Calculated properties

r2SCAN ΔSCF on r2SCAN+rVV10 geometries run on non-crystalline SiO2 carrying 4.1 OH per nm² of surface, surface O atom (bonded to Si, and to Si of the adsorbate; 0.3 Å below the adsorbate-free surface's top heavy atom; one of 2 alike) beside the adsorbed product of the step O-H* + O-SiMe2(NMe2)* → (O)2SiMe2* + HNMe2 (earlier: SiMe2(NMe2)2 binds at O-H and loses NMe2 as HNMe2), adsorbed at a surface density of 0.69 × 10¹⁴ per cm² (remark: its lab check passed, but had no case like this; one small patch, and a learned potential made the glass; the surface is metastable, as it has a lower form; the product may have lower forms) finished: O 1s core ionization energy (relative to the vacuum level of the surface with no adsorbate, calibrated using one experimental peak) = 537.98 eV, XPS chemical shift of O 1s from the substrate component = -0.22 eV, O 1s core-level shift excluding final-state screening, relative to the same line of the substrate = -0.30 eV, O 1s final-state shift vs. the substrate line = 0.08 eV
r2SCAN ΔSCF on r2SCAN+rVV10 geometries run on bare amorphous HfO2, surface O atom (bonded to 3 Hf; 2.7 Å below the surface's top heavy atom; one of 11 alike) (remark: its lab check passed, but had no case like this; one small patch, and a learned potential made the glass) finished: O 1s core ionization energy (vacuum-level reference, calibrated using one measured peak) = 535.61 eV, XPS chemical shift of O 1s from the substrate component = 0.01 eV, O 1s core-level shift excluding final-state screening, relative to the same line of the substrate = -0.05 eV, O 1s final-state shift vs. the substrate line = 0.06 eV